Simulation summary

A surface Si atom (bonded to O and 2 Si, and to O of the adsorbate; 1.4 Å below the adsorbate-free surface's top heavy atom) beside reacted EtCOOH (inserted into a surface Si-Si bond) on Si(100)-(2×1) with one OH and one H coadsorbed on each dimer in a non-alternating arrangement along the row (coverage 0.85 per nm²) was studied in r2SCAN+rVV10 (remark: other products may be lower), where its bond length Si-O equals 1.65 Å, its shortest bond length Si-Si equals 2.34 Å, its longest bond length Si-Si equals 2.37 Å and its bond length Si-O (to the adsorbate) equals 1.66 Å.
A surface Si atom (bonded to O and 2 C, and to O of the adsorbate; 1.4 Å below the adsorbate-free surface's top heavy atom) beside reacted CF3COOH (turned into C3H4F3O2 (with CH3 from the slab, on Si)) on α-cristobalite SiO2(101) with OSiMe3 and OH coverages of 2.4 and 2.4 nm⁻² (coverage 0.61 per nm²) was studied in r2SCAN+rVV10 (remark: one of several forms of this termination; other products may be lower), where its bond length Si-O equals 1.65 Å, its bond length Si-C equals 1.85 Å and its bond length Si-O (to the adsorbate) equals 1.66 Å.
A Si atom (bonded to O and 3 C) of gaseous methoxytrimethylsilane (SiMe3(OMe)) (isolated molecule) was studied in r2SCAN+rVV10, where its bond length Si-O equals 1.65 Å, its shortest bond length Si-C equals 1.86 Å and its longest bond length Si-C equals 1.87 Å.
Si_Y-Al_Y in bixbyite Y2O3 (charge -1, C1 symmetry) was studied in RPBE at r2SCAN's lattice (remark: the structure may be metastable in r2SCAN), where its bond length Si-O (the shortest at the defect) equals 1.748 Å and its mean distance from Al to 3 O neighbours (for the defect's Al) equals 1.830 Å.
Cu_i-Si_Hf in baddeleyite-type HfO2 (charge +1, C1 symmetry) was studied in PBEsol at r2SCAN's lattice (remark: the structure may be metastable in r2SCAN), where its bond length Si-O (the shortest at the defect) equals 1.679 Å.
A Si atom (bonded to O and 3 C) of intact adsorbed SiMe3(OMe) on bare W(110) (coverage 0.88 per nm²) was studied in r2SCAN+rVV10, where its bond length Si-O equals 1.72 Å, its shortest bond length Si-C equals 1.85 Å, its longest bond length Si-C equals 1.87 Å and its height above the adsorbate-free surface's top heavy atom equals 3.6 Å.
V_Ge-Si_Ge in rutile GeO2 (charge -4, C1 but nearly Cs symmetry) was studied in RPBE at r2SCAN's lattice, where its bond length Si-O (the shortest at the defect) equals 1.663 Å.